First-principles data

## CuHgSe2O6 (No. 14), with r2SCAN cell and atomic positions
LC-ωPBE results
calculated minimum direct band gap: 9.10 eV